Calculated properties

At the r²SCAN level, interstitial Sn diffusion in SiC (silicon carbide) (P6_3mc, no. 186) (4H, q = +2) shows a migration barrier (within the (0 0 1) plane) of 3.59 eV and a upper bound on the migration barrier (in all three dimensions) of 3.65 eV.
At the HSE level, interstitial Ni diffusion in HfO2 (hafnia) (monoclinic, q = 0) (remark: this method missed its lab check) shows a migration barrier (within the (1 0 0) plane) of 1.85 eV.
According to RPA+ on HSE06's orbitals, interstitial Ag diffusion in Al2O3 (aluminum oxide) (corundum, q = +2, unpaired electrons: 1) (remark: this method missed its lab check) has a migration barrier (in all three dimensions) of 2.11 eV.